{"formula": "amorphous oxide of In and Ga in the atomic ratio 1:1", "case": "In atom (bonded to 6 O; to 5 O without the defect; 2.91 Å from the defect) at interstitial H (charge -1; as a hydroxyl; nearest metals Ga at 2.6 Å, In at 2.7 Å, In at 2.9 Å, In at 2.9 Å and Ga at 2.9 Å)", "xc": "r2SCAN", "remark": "such values missed their lab check, which had only other elements; a learned potential made the glass; metals trap two of the electrons, and in HSE06 such forms are almost never as stable as charge +1", "quadrupole coupling C_Q of ¹¹⁵In [MHz]": 309, "field-gradient asymmetry η": 0.89}
{"formula": "initially bare Si0.5Ge0.5(100), with buckled dimers (p(2×2)), after adsorbing 1.6 Cl per nm²", "case": "1.23 nm² cell", "xc": "rev-vdW-DF2//r2SCAN+rVV10", "remark": "one random arrangement of the alloy; r2SCAN+rVV10 missed its lab check on level shifts", "shift of the vacuum level from the unmodified surface (against the potential deep in the slab) [eV]": 0.37}
{"formula": "monoclinic HfO2", "sg": "P21/c", "case": "Sn on Hf's site next to Y on Hf's site, charge +1, spin 1, about C1 symmetry, nucleus: O with 3 Hf at 2.15 to 2.20 Å and 1 O at 2.25 Å, 4.55 Å from the atom with the most spin", "xc": "r2SCAN on HSE06 geometries", "remark": "in a test radical the isotropic part was over 25% off the all-electron value", "isotropic ¹⁷O hyperfine coupling a [MHz]": -41.8, "axial ¹⁷O hyperfine coupling b (A∥ = a + 2b) [MHz]": -44.0}
{"formula": "Ge-O bond breaking by F⁻(aq) in GeO2 modeled as a Ge(OH)3-OGe(OH)3 cluster", "case": "with 4 extra explicit water molecules and 1 M etchant, via an associative route", "xc": "ωB97M-V/SMD//B3LYP-D4", "remark": "this method missed its lab check", "Gibbs energy barrier at 25 °C (largest rise from the reactants or any minimum reached first) [kJ/mol]": 60.4, "log10 of the Eyring rate per bond in s⁻¹ (25 °C, 1 mol/L of etchant)": 2.2, "log10 of the second-order Eyring rate constant per bond in L mol⁻¹ s⁻¹ (25 °C, dilute limit)": 4.8}
{"formula": "CoSi2(111) with Si–Co–Si trilayer termination and 0.9 O atoms nm⁻² adsorbed on the initially clean surface", "case": "removal of one surface atom as CoO(g), A = 1.10 nm² per surface cell", "xc": "RPBE//r2SCAN+rVV10", "remark": "not checked against measurements; an upper bound", "removal energy (at the easiest site found, with any ligands taken from the surface) [eV]": 6.14}
{"formula": "dissociation of adsorbed SiH2I2 into adsorbed SiHI2 and H on Si/Ti-terminated C54 TiSi2(131) (a < b < c setting)", "xc": "optB88-vdW//rev-vdW-DF2", "remark": "the same calculation in rev-vdW-DF2 missed its lab check; it probably has a faster way to split", "energy of the transition state relative to the gas-phase reactant [eV]": -1.88}
{"formula": "4H-SiC", "sg": "P63mc", "case": "vanadium (V, which isn't a vacancy) on Si's site next to a vacancy of Si, 4H polytype, charge -1, spin 1, on the hexagonal site of Si and the quasi-cubic site of Si, about Cs symmetry", "xc": "HSE06", "net spin on all the C atoms [electrons]": 2.02, "net spin on all the Si atoms [electrons]": 0.09, "net spin on all the V atoms [electrons]": -0.12}
{"formula": "periclase (MgO)", "case": "Ni replacing Mg, charge -1, spin 1/2, about D2h symmetry, nucleus: Ni with 6 O at 2.15 to 2.26 Å, part of the defect and with the most spin", "xc": "r2SCAN on HSE06 geometries", "remark": "not checked against measurements", "quadrupole coupling eQVzz/h of ⁶¹Ni [MHz]": 100}
{"formula": "β-Si3N4(0001) carrying 6.0 nm⁻² NH2 and 6.0 nm⁻² NH, NH2-to-F exchanged at 4.0 nm⁻²", "case": "one impact of a neutral 50 eV Ar atom, incident along the normal, aimed at a point 0.1 Å from the highest Si atom, on a line that passes 0.54 Å from H 0.8 Å above the top and 0.95 Å from N at the top, slab at 0 K", "xc": "r2SCAN molecular dynamics", "remark": "not checked against measurements; one trajectory, not a mean", "scattering angle of the reflected Ar (from its incident direction) [degrees]": 149}
{"formula": "pristine β-Ga2O3(010)", "case": "surface Ga atom (bonded to 3 O, and to N of the adsorbate; 0.1 Å above the adsorbate-free surface's top heavy atom) beside reacted SiH(NMe2)3 (split into C4H12N2Si (on Ga and O), H (on Ga) and C2H6N (on Ga)), coverage = 0.73/nm2", "xc": "r2SCAN+rVV10", "remark": "the surface is metastable, as it has a lower form; other products may be lower", "shortest bond length Ga-O [Å]": 1.80, "longest bond length Ga-O [Å]": 1.90, "bond length Ga-N (to the adsorbate) [Å]": 1.89}
{"formula": "perovskite SrZrO3 with 1 Zn_Zr and 2 Nb_Zr substitutions in 8 formula units", "case": "stress-free P-1 structure, most stable ordering found, pseudocubic frame with a ≤ b ≤ c", "xc": "PBEsol", "remark": "not checked against measurements", "lattice constant a [Å]": 4.044, "lattice constant b [Å]": 4.053, "lattice constant c [Å]": 4.062, "volume per formula unit [Å³]": 66.59, "mean bond angle at the anions that join octahedra [degrees]": 157.1, "largest deviation of a cell angle from 90° [degrees]": 0.4}
{"formula": "the reaction SiH3N(CH3)2* → SiH2N(CH3)2* + H* on Co/Si-terminated CoSi(100) precovered with 3.2 Me-amd per nm²", "case": "1.56 nm² cell, Me-amd: N,N'-dimethylacetamidinate", "xc": "harmonic transition-state theory on r2SCAN+rVV10//rev-vdW-DF2", "remark": "the same calculation in rev-vdW-DF2 missed its lab check on clean surfaces' barriers; it may split as it lands; the layer has a lower arrangement that the search missed; the slab's lower magnetic state isn't used; may be too fast, as any rise to the separated fragments isn't counted", "log10 of the forward rate constant in s⁻¹ (200 °C)": 10.8, "log10 of the forward rate constant in s⁻¹ (300 °C)": 11.3, "log10 of the forward rate constant in s⁻¹ (400 °C)": 11.6}